Computed values

Cu in Fm-3m, free-standing 3.1 nm thick (111) film, 15 atomic layers, 300 K, current along [10-1], by projection on atomic spheres
functional: DFT-r2SCAN
fraction of the ballistic conductance carried by layer 1 from the top: 6.9 %
fraction of the ballistic conductance carried by layer 2 from the top: 6.5 %
fraction of the ballistic conductance carried by layer 3 from the top: 6.7 %
fraction of the ballistic conductance carried by layer 4 from the top: 6.6 %
fraction of the ballistic conductance carried by layer 5 from the top: 6.7 %
fraction of the ballistic conductance carried by layer 6 from the top: 6.7 %

decomposition of adsorbed SiCl2N(C(CH3)(NCH3))(CH3) to adsorbed SiClN(C(CH3)(NCH3))(CH3) and an adsorbed chlorine atom on Si-terminated MnP-type RhSi(011) (lattice parameters b < a < c)
functional: r2SCAN+rVV10//rev-vdW-DF2
remark: the same calculation in rev-vdW-DF2 missed its lab check
activation barrier relative to the adsorbed reactant: 0.13 eV

aluminum nitride (AlN) in F-43m, cubic, CTB on (111), ortho-twin, one boundary per 36 Å
functional: HSE06 on r2SCAN geometries
remark: not checked against measurements; a shift away from the gap comes only from the repetition
calculated bandgap narrowing: 0.003 eV
valence band maximum relative to that of the perfect crystal: 0.048 eV
ΔEc relative to the perfect crystal (positive = higher in energy): 0.045 eV

dissociative electron attachment to gas-phase PbOCl yielding O⁻ and PbCl
functional: CCSD(T)//ωB97X-D3(BJ)
remark: not checked against measurements
thermodynamic threshold (T = 0 K): 1.22 eV

gas-phase SiHI fragmenting into SiI and atomic hydrogen
functional: PBE0-D3(BJ)//ωB97X-D3(BJ)
remark: not checked against measurements
BDE(0 K): 2.89 eV

C54 titanium disilicide, He in an interstitial position, in the lowest-energy configuration along its migration path
functional: DFT-PBEsol
remark: a rival form or path lies close; not checked against measurements
Ω_rel: 9.8 Å³

one Au adatom on free-standing monolayer 1H-MoS2 with two S vacancies, one per face at the closest possible separation, under 2% biaxial tensile strain
functional: HSE06+rVV10 on r2SCAN+rVV10 geometries
remark: not checked against measurements; the top is a crossing of two electronic states; leaving the opening costs more
penetration barrier through the sheet from the landing site: 1.84 eV

GaN(0001), with NH2 on three in four of the top Ga atoms and NH3 on the rest, band of the Ga-N stretch of NH3 bonded to Ga (3 modes per cell), 1.0 nm² cell
functional: r2SCAN+rVV10
remark: not checked against measurements; the slab has an unscreened polarization field
infrared intensity per cell for polarization perpendicular to the surface: 1.8 km/mol

amorphous InGaZnO4 generated with a cooling rate of 270 K/ps, In atom (bonded to 6 O; 3.64 Å from the defect) at an O vacancy holding one H (charge +1; as H on metal; the missing O was bonded to 1 In and 2 Zn; nearest metals Zn at 1.8 Å, In at 2.2 Å, Zn at 2.3 Å, In at 2.8 Å and Ga at 3.1 Å)
functional: DFT-r2SCAN
remark: not checked against measurements; a learned potential made the glass; includes a lasting rearrangement of the glass; without the cell's charged background, about 0.2 eV higher per unit of positive charge; with the core hole its sign may differ
In 1s binding energy shift in the initial-state approximation, relative to the In mean in the pristine film: 0.47 eV
initial-state In 1s core-level binding energy shift relative to the same atom in the defect-free structure: 0.26 eV

CoAl in Pm-3m, free-standing 1.31 nm diameter [110] nanowire, 48 atoms per repeat, as Al24Co24, 300 K, current along the wire
functional: DFT-PBEsol
remark: not checked against measurements; the k-mesh may miscount a channel
ballistic conductance at E − EF = -0.2 eV: 7.83 G₀
ballistic conductance at E − EF = -0.1 eV: 6.23 G₀
ballistic conductance at E − EF = +0.1 eV: 8.43 G₀
ballistic conductance at E − EF = +0.2 eV: 8.22 G₀

outward hopping of F at the Si termination of NiSi2(111), initial state: most stable subsurface site down to 2.58 Å, final state: most stable surface site, 2.0 F atoms nm⁻²
functional: RPBE + harmonic transition-state theory on rescaled rev-vdW-DF2 geometries and vibrations
remark: not checked against measurements; a whole plane shifted sideways, so it may depend on the slab's size; a lower route may have been missed
rate constant at 200 °C expressed as log₁₀(k/s⁻¹): 5.0
rate constant at 300 °C expressed as log₁₀(k/s⁻¹): 6.4
rate constant at 400 °C expressed as log₁₀(k/s⁻¹): 7.3

gas-phase dissociative ionization e⁻ + CoCp(PH3) → Co(PH3) + Cp⁺ + 2 e⁻
functional: PBE0-D3(BJ)//ωB97X-D3(BJ)
remark: not checked against measurements; a ground state's spin is unsure
thermodynamic threshold (T = 0 K): 12.03 eV